Computed values

* Sr2La2O5 (Cmce, No. 64): TASK computed excess of the least direct gap over the band gap in TASK 0.00 eV
* Ba5Bi3O (Fmmm, No. 69): r2SCAN computed band gap 0.2 eV